When the aqueous species Ta(C6H4O2)2(OH)2⁻ (distorted octahedral, singlet, ligand bound by 4 phenolic O; ligand, in any protonation state: catecholate) is calculated with B3LYP-D4/C-PCM with no outer waters, the shortest bond length from Ta to the ligand's phenolic O is 2.040 Å, the longest bond length from Ta to the ligand's phenolic O is 2.046 Å and the Ta–OH distance is 1.948 Å.
When O2/Ni(100), clean surface (coverage 1.04 per nm², reacted: split into 2 × O (on Ni), 1 O-O bond opened) is calculated with RPBE (remark: the same calculation in r2SCAN+rVV10 missed its lab check; other products may be lower), the reaction energy for chemisorption from the gas, with reaction at the surface (negative = exothermic) is -4.58 eV.
We ran transition-state theory with Eckart tunneling on r²SCAN-D4//ωB97X-D3(BJ) on the gas-phase formation of SiBr3I and AlBrI2 from SiBr4 and AlI3 via ligand exchange (remark: not checked against measurements) and found that its log₁₀[k_∞(100 °C)/(cm³ molec⁻¹ s⁻¹)] is -25.8, its log₁₀[k_∞(200 °C)/(cm³ molec⁻¹ s⁻¹)] is -23.7, its log₁₀[k_∞(300 °C)/(cm³ molec⁻¹ s⁻¹)] is -22.2 and its log₁₀[k_∞(400 °C)/(cm³ molec⁻¹ s⁻¹)] is -21.2.
We ran r²SCAN+rVV10 on rescaled r²SCAN geometries on a bromine interstitial defect in Pd [Fm-3m, No. 225] (HBr and H2 partial pressures of 1 bar each, compound formation neglected) (remark: not checked against measurements; run without spin, though r2SCAN would give the crystal moments; the small cell strains the interstitial, raising its energy) and found that its base-10 logarithm of the solid solubility of bromine at 100 °C in atoms per matrix atom is -65.8, its base-10 logarithm of the solid solubility of bromine at 400 °C in atoms per matrix atom is -38.9 and its base-10 logarithm of the solid solubility of bromine at 800 °C in atoms per matrix atom is -26.4.
When the reaction Ir(Cp)* + O* → Ir(cyclo[CCHCHCHCH])* + OH* on Ir(100) is calculated with r²SCAN+rVV10//rev-vdW-DF2 (remark: this method puts whole depositions too far uphill; an adsorbate's ring lies on the surface, and has nearly left its metal), the reaction energy relative to isolated adsorbed species, without coadsorbate interactions is 0.04 eV.
When a single Y adatom on monolayer MoTe2 is calculated with transition-state theory on r²SCAN+rVV10 (remark: this method missed its lab check on barriers), the Γ_hop per path in the easiest direction at 25 °C is 460000 s⁻¹, the Γ_hop per path in the easiest direction at 100 °C is 1e+07 s⁻¹, the Γ_hop per path in the easiest direction at 250 °C is 3.7e+08 s⁻¹ and the Γ_hop per path in the easiest direction at 400 °C is 2.6e+09 s⁻¹.
We ran r²SCAN+rVV10 on monolayer 1T-ZrS2 (free-standing) containing CH_S and found that its most stable charge state for E_F at midgap is -1 e.
We ran RPBE//r²SCAN+rVV10 on the reaction H2S(g) → S(surface) + H2(g) on initially bare Rh(100), after adsorbing 13.9 S per nm² (1.15 nm² cell) (remark: r2SCAN+rVV10 missed its lab check; a rebuilt layer, which a real surface needn't reach; r2SCAN+rVV10's magnetism here may be an artefact) and found that its ΔE_r averaged over coverage from 0 to this value is -0.98 eV.